First-principles data

crystal & case & functional & remark & log10 of the forward rate per site in s⁻¹, ignoring the reverse reaction (250 °C) \\
\hline
amorphous HfO2 with 6.7 OH per nm² & reaction HfCl4 → HfCl3* + Cl* at a full inhibitor layer of 1,3-dimethylimidazol-2-ylidene (bound by IMe + H* → C5H9N2*; 0.8 per nm²), 1.19 nm² cell, gas at 10 Pa & transition-state theory on rev-vdW-DF2//r2SCAN+rVV10 & not checked against measurements; from a constrained structure, not a true saddle; no saddle was found; one patch of a glass that a learned potential made; with estimated vibrations & 4.1 \\